DFT results

crystal & system & theory & remark & result \\
\hline
conversion of surface-bound cyclo[CH$_2$CH$_2$CHCHCH$_2$CHCHCH] to cyclo[CH$_2$CHCHCH$_2$CHCHCHCH] by O adatoms, with OH* as co-product, on Rh(100) & - & rev-vdW-DF2 & - & length of the breaking C-H bond in the transition state 1.37 Å; H-O separation at the saddle point for the nascent bond 1.19 Å; rigid-slab imaginary frequency at the first-order saddle point, given as a positive number 1289 cm-1; q$_{ads}$(TS), net Bader charge -0.73 e; E$_{ZPE}$(TS) − E$_{ZPE}$(IS) -0.12 eV \\
reaction Co(iPr-dad)2* → Co(CH3CH(CH3)NCHCNCH(CH3)CH3)(iPr-dad)* + H* on Si-terminated CoSi2(111) precovered with 5.4 Cl per nm² & 1.49 nm² cell, iPr-dad: 1,4-diisopropyl-1,4-diazabutadiene & rev-vdW-DF2 & the barrier may be too high, as the path starts above the reactants' lowest state & length of the breaking C-H bond in the transition state 1.47 Å; rigid-slab imaginary frequency at the first-order saddle point, given as a positive number 887 cm-1; q$_{ads}$(TS), net Bader charge -0.09 e; E$_{ZPE}$(TS) − E$_{ZPE}$(IS) -0.21 eV \\